Task: estimate the r2SCAN+rVV10 result for Ti(HPO4)2·H2O (P21/c).
Answer: Ti 3d orbital occupancy per atom 1.9, occupied Ti 3d band centre relative to the VBM -3.65 eV, H 1s orbital occupancy per atom 0.4, occupied H 1s band centre relative to the VBM -6.77 eV, P 3p orbital occupancy per atom 1.0 and occupied P 3p band centre relative to the VBM -5.04 eV

Task: estimate the r2SCAN result for MgCu₈In₃ (R3m, No. 160).
Answer: Cu 3d orbital occupancy per atom 9.8, normalized first moment of the occupied Cu 3d projected density of states about E_F -3.01 eV, In 5s orbital occupancy per atom 1.3, normalized first moment of the occupied In 5s projected density of states about E_F -5.83 eV, In 5p orbital occupancy per atom 2.6 and normalized first moment of the occupied In 5p projected density of states about E_F -3.69 eV

Task: estimate the r2SCAN result for LaOsGe₃ (I4mm, No. 107).
Answer: real part of the dielectric function at 633 nm 5.9 and imaginary permittivity ε″ at 633 nm 30

Task: estimate the r2SCAN result for Sc6Si2AsSe3 (C2/m).
Answer: As 4p orbital occupancy per atom 4.1, normalized first moment of the occupied As 4p projected density of states about E_F -3.20 eV, Se 4p orbital occupancy per atom 4.8 and normalized first moment of the occupied Se 4p projected density of states about E_F -4.49 eV

Task: estimate the r2SCAN result for Ca₂LaIrO₆ (P2₁/c, No. 14).
Answer: distance between the nearest iridium and oxygen atoms 1.94 Å, distance between the nearest lanthanum and oxygen atoms 2.30 Å and distance between the nearest calcium and oxygen atoms 2.31 Å

Q: What does r2SCAN give for ScZrCS (P63mc)?
A: The Sc 3d orbital occupancy per atom is 1.8, the normalized first moment of the occupied Sc 3d projected density of states about E_F is -3.07 eV, the Zr 4d orbital occupancy per atom is 2.8, the C 2p orbital occupancy per atom is 3.4, the normalized first moment of the occupied C 2p projected density of states about E_F is -2.83 eV and the S 3p orbital occupancy per atom is 4.7.

Task: estimate the r2SCAN result for Ta₃H₂ (C2/m, No. 12).
Answer: volume-specific absorption cross-section σ_abs/V of a small sphere in H₂O (400–700 nm) 13 μm²/μm³ and volume-specific absorption cross-section σ_abs/V of a small sphere in H₂O (700–1350 nm) 5.1 μm²/μm³

Task: estimate the r2SCAN shifted to the HSE06 gap result for Li4ScPu3Se8 (R-3m).
Answer: static refractive index n(0) 2.59, optical dielectric constant 6.69, refractive index n (λ = 589 nm) 2.93, long-wavelength refractive-index anisotropy 0.275, birefringence Δn at 589 nm 0.375 and energy at which direct absorption first reaches 1 per micrometre 1.86 eV

Q: What does r2SCAN give for Mg₂Co₃Ga (P6₃/mmc, No. 194)?
A: The absorptive part of the interband relative permittivity at 0.5 eV is 94, the absorptive part of the interband relative permittivity at 0.75 eV is 81, the absorptive part of the interband relative permittivity at 1 eV is 52, the absorptive part of the interband relative permittivity at 1.25 eV is 35, the absorptive part of the interband relative permittivity at 1.5 eV is 27 and the absorptive part of the interband relative permittivity at 2 eV is 14.

Q: What does HSE06 give for K₂BaPaTe₄ (P2/m, No. 10)?
A: The calculated minimum direct energy gap is 2.03 eV.

Q: What does r2SCAN give for Zn₂InAl (R3̄m, No. 166)?
A: The distance between the nearest zinc and aluminum atoms is 2.66 Å and the distance between the nearest zinc and indium atoms is 2.88 Å.

Q: What does r2SCAN give for YSc₅Mg₆ (Immm, No. 71)?
A: The absorptive part of the interband relative permittivity at 0.5 eV is 22, the absorptive part of the interband relative permittivity at 0.75 eV is 21, the absorptive part of the interband relative permittivity at 1 eV is 16, the absorptive part of the interband relative permittivity at 1.25 eV is 22, the absorptive part of the interband relative permittivity at 1.5 eV is 23 and the absorptive part of the interband relative permittivity at 2 eV is 17.